{"formula": "ordered Mg₀.₇₅Cd₀.₂₅Te", "sg": "P4̄3m, cubic", "case": "Cd-site C, ordered phase of the alloy", "xc": "HSE06", "remark": "a further charge may be stable", "highest stable charge [e]": 2, "lowest stable charge [e]": -2}
{"formula": "bare β-Si₃N₄(101̄0) after 2 N → 3 O substitution at 6.0 nm⁻²", "case": "recoil ejection of SiO from the surface, SiO with its shared ligands kicked outward normal to the surface, its Si bonded to 3 surface O atoms and its O atoms making 1 bonds to surface Si, Si 2.42 Å under the uppermost atom, 1.32 nm², 0 K", "xc": "RPBE on r2SCAN geometries", "remark": "not checked against measurements", "frozen-atom removal energy (to take neutral SiO far away with every atom frozen) [eV]": 14.81}